DFT results

Crystal & Symmetry & Case & Method & Remark & Result \\
\hline
amorphous 5:1:3 indium-gallium-zinc oxide & - & O atom (neighbours Ga at 1.82 Å (which has 4 O), In at 2.18 Å (6 O), In at 2.21 Å (6 O); 2.76 Å from the defect) at an O vacancy (charge 0; the missing O was bonded to 2 In and 1 Zn; nearest metals In at 1.4 Å, In at 2.1 Å, Zn at 2.2 Å, In at 3.2 Å and Zn at 3.3 Å), smeared by 1 eV, energy axis anchored to the peak position measured for ZnO & LAK with a full core hole on r2SCAN geometries & such values missed their lab check; a learned potential made the glass & O K-edge absorption onset at a cross section of 0.25 Mb 532.13 eV; O K-edge XAS centroid (528–548 eV) 538.02 eV; energy of the 1st of 2 peaks in the oxygen K-edge X-ray absorption spectrum 534.0 eV; absorption peak position E$_{peak}$ at the O K edge (peak 2 of 2) 539.3 eV \\
decomposition of surface-bound CH$_2$CCHC(CH$_2$)O to surface-bound CH$_2$CCHCCH$_2$ and oxygen adatom on Mo(111) & - & - & rev-vdW-DF2 & not checked against measurements & ΔE$_r$ (each adsorbed species calculated separately) -0.55 eV \\
gas-phase ion-pair formation e⁻ + InMe(NMe2) → In(NMe2)⁺ + CH3⁻ + e⁻ & - & - & B2GP-PLYP-D3(BJ)//ωB97X-D3(BJ) & not checked against measurements & thermodynamic energy threshold E$_{thr}$ at 0 K 7.59 eV \\
B27 titanium monosilicide & - & - & r2SCAN + Boltzmann transport & this method missed its lab check & phonon-limited electrical resistivity along a at 295 K 20.9 uOhm cm; ρ$_{ph}$ along the b axis at 295 K 20.2 uOhm cm; ρ$_{ph}$ along the c axis at 295 K 20.3 uOhm cm; phonon-limited electrical resistivity at 295 K, averaged over directions 20.5 uOhm cm \\
amorphous Si$_3$N$_4$ surface with 4.3 NH$_2$ and 4.3 NH groups per nm² & - & N atom (bonded to 2 H and N, and to Si of the surface; donating an H bond to N) of intact adsorbed N2H4, surface coverage 0.86 nm⁻² & PBEsol ΔSCF on r2SCAN+rVV10 geometries & its lab check passed, but had no case like this; one small patch, and a learned potential made the glass; the surface is metastable, as it has a lower form & E$_B$(N 1s) (adsorbate-free surface E$_{vac}$ = 0, calibrated to one experimental line) 404.89 eV; ΔE$_B$(N 1s) relative to the substrate line 3.73 eV \\
CCHCHC(C)C_ads on ruthenium (10$\bar{1}$5) & - & - & r2SCAN+rVV10//rev-vdW-DF2 & the same calculation in rev-vdW-DF2 missed its lab check & formation energy ΔE$_f$ with respect to gaseous CH$_4$ and H$_2$ 6.96 eV \\
Al3Sc & Pm-3m & S trapped at a vacancy of Al, S next to 8 Al and 4 Sc & RPBE on rescaled r2SCAN geometries & not checked against measurements & binding energy E$_b$ between the vacancy and the S interstitial (zero-point vibrations omitted, positive if binding is favourable) 2.75 eV; S–vacancy binding energy (relative to interstitial S, positive for attraction, with r2SCAN ZPE correction) 2.76 eV \\
amorphous Ga-Zn mixed oxide with a molar Ga-to-Zn ratio of 1:2 & - & O atom (bonded to 1 Ga and 3 Zn at 1.92 to 2.39 Å), non-defective cell, melt-quench realization 1 & HSE06 on r2SCAN geometries & such values missed their lab check; a learned potential made the glass & nuclear quadrupole coupling constant C_Q of ¹⁷O -3.15 MHz \\
bare Ir(111) slab & - & C atom (bonded to H and 2 C, and to Ir of the surface; one of 2 alike) of intact adsorbed MgCp2, surface coverage 0.98 nm⁻² & r2SCAN on r2SCAN+rVV10 geometries & partly dissociated, with a bond stretched by over 18% & Bader charge on C in the ground state -0.18 e; q$_{Bader}$(C) with the core hole (hole charge included) -1.15 e; Bader electrons gained by the adsorbate upon core-hole creation (overestimates the charge transfer) 0.71 \\
amorphous In-Zn oxide (In:Zn = 1:3) & - & In atom (bonded to 6 O; 2.30 Å from the defect) at interstitial H (charge -1; as a hydroxyl; nearest metals In at 2.3 Å, Zn at 2.4 Å, Zn at 2.6 Å, In at 2.7 Å and Zn at 2.7 Å) & DFT-r2SCAN & such values missed their lab check, which had only other elements; a learned potential made the glass; it may ionize in a larger cell; metals trap two of the electrons, and in HSE06 such forms are almost never as stable as charge +1 & ¹¹⁵In NQCC (C_Q) -84 MHz; EFG tensor asymmetry 0.45 \\
gallium monoarsenide & - & Ar at an interstitial site & DFT-r2SCAN & - & d$_{min}$(Ar–Ga), q = 0 2.61 Å \\
H_O (one H on an O site) in amorphous In-Ga-Zn oxide with In:Ga:Zn = 3:1:1 & - & q = +1, d(H–In) = 1.92 Å, 2.01 Å, d$_{min}$(H···O) = 2.64 Å & DFT-r2SCAN & a learned potential made the glass; this method's wavenumbers just missed their lab check & ω$_{max}$ of H (harmonic) 1269 cm-1; Bader atomic charge of H -0.49 e \\
(010) face of orthorhombic NiSi (Pnma, b shortest), initially bare, with hydrogen adsorbed at an areal density of 14.2 atoms nm⁻² & - & simulation cell with a 1.13 nm² cross-section parallel to the surface & r2SCAN+rVV10 & a rebuilt layer, which a real surface needn't reach; the starting surface has a lower form & Q$_{Bader}$ (mean, before modification) of surface Ni that ends up bonded to 2 added H -0.41 e; mean Bader charge of surface Ni bonded to 2 added H, after modification -0.30 e; avg. Ni-Si back bond length, surface before modification, intact bonds, surface Ni with 2 added H 2.285 Å; d$_{bb}$(Ni–Si), mean over intact back bonds, after modification, surface Ni bonded to 2 added H 2.286 Å \\
bare Mo(110) versus amorphous SiO2 with 4.1 OH per nm² & - & initial uptake of Mo(CO)6 after the inhibitor butyl(dimethylamino)dimethylsilane (100 Pa; a layer with a one-molecule gap in each cell wherever it stays), precursor at 10 Pa & transition-state theory on optB88-vdW//r2SCAN+rVV10 (no better than guessing on published processes) & r2SCAN+rVV10 missed its lab check on sticking probabilities; first steps on ideal surfaces, not a film's selectivity; one patch of a glass that a learned potential made; the slab has a lower form; this approach missed its lab check on selectivity; uptake on Mo(110) may be too high; uptake on SiO2 is rough & log10 of the ratio of the uptake rate on Mo(110) to that on SiO$_2$ at 150 °C 11.8; log10 of the ratio of the uptake rate on Mo(110) to that on SiO$_2$ at 250 °C 10.3; log10 of the ratio of the uptake rate on Mo(110) to that on SiO$_2$ at 350 °C 9.3 \\
Ni(MeCp)2 adsorbed on bare Cu(111) & - & molecular adsorbate, areal density 1.14 nm⁻² & rev-vdW-DF2 & the same calculation in r2SCAN+rVV10 missed its lab check & E$_{ad}$ (negative values indicate attraction to the surface) -0.95 eV \\
gas-phase dissociation Ru(CO)3(NMe3)⁺ → Ru(CO)3⁺ + NMe3 & - & - & ωB97M-V//ωB97X-D3(BJ) & not checked against measurements; far from the other functionals & ΔE$_{diss}$(0 K) 2.35 eV \\